DFT results

r2SCAN meta-GGA run on ordered Ga0.75Al0.25P in P-43m, Cd_Ga, ordered phase of the alloy finished: distance from the Cd atom to its nearest neighbour, P (charge 0) = 2.49 Å, displacement of the Cd atom from the lattice site (charge 0) = 0.03 Å, distance from the Cd atom to its nearest neighbour, P (charge -1) = 2.51 Å, displacement of the Cd atom from the lattice site (charge -1) = 0.00 Å